First-principles data

r2SCAN run on Ca2Ir2InSn3 (space group Cm) finished: states at Fermi level with spin-orbit coupling = 0.39 per eV per atom
r2SCAN run on Tl₂U₃OsO₁₂ (space group Cm) finished: states at Fermi level with spin-orbit coupling = 0.48 per eV per atom
r2SCAN run on LaAu₉In₂ (space group R-3m) finished: states at Fermi level with spin-orbit coupling = 0.41 per eV per atom
r2SCAN run on CaMg₃Sn₂ (space group C2/m) finished: states at Fermi level with spin-orbit coupling = 0.27 per eV per atom
r2SCAN run on Heusler LuNi₂Sn finished: states at Fermi level with spin-orbit coupling = 0.59 per eV per atom
r2SCAN run on MgAg₅Au₆ (space group Cmmm) finished: states at Fermi level with spin-orbit coupling = 0.27 per eV per atom
r2SCAN run on La₃PdPt₂In₃ (space group P-62m) finished: states at Fermi level with spin-orbit coupling = 0.78 per eV per atom
r²SCAN+rVV10 run on Y₅Te₇ (space group C2/m) finished: states at Fermi level with spin-orbit coupling = 0.23 per eV per atom